compound; symmetry; case; method; theoretical energy gap [eV]
ordered Cd₀.₅Hg₀.₅Te; P2₁/c, no. 14; 2D form, 2 layers; HSE12; 1.8
La₅GaSe₄ (lanthanum gallium selenide); I4/m, no. 87; (100) surface, 9.6 Å film; HISS; 0.0